First-principles data

PBEsol gives Cr4AgHgSe8 in F-43m (spins tetrahedral) a largest local magnetic moment (spin contribution) of 2.616 Bohr magnetons, a magnetic energy difference ΔE vs. the FM-start calculation of 92.12 meV per Cr atom and a near-Fermi-level density of states (DOS, window half-width ≈ 0.4 eV) of 0.512 states/eV per atom.
r2SCAN gives Pb2FeNbO6 in Fm-3m (remark: not the ground state) a largest local magnetic moment (spin contribution) of 4.137 Bohr magnetons. Measurements on PbFe0.5Nb0.5O3 (alloy, rhombohedral perovskite, R3) find an ordered moment of 0.8 μB (polycrystal, for Fe, 77 K, neutron diffraction).